ZB InAs, Cu interstitial, charge state +1 | HSE06 hybrid DFT (remark: rough, as an atom is too loosely held to be harmonic) | stretching force constant between Cu and As (the 3 nearest As): 2.0 eV/Å² | stretching force constant between Cu and In (the 3 nearest In): 1.6 eV/Å² | stretching force constant between Cu and As (the 4th nearest As): -0.2 eV/Å²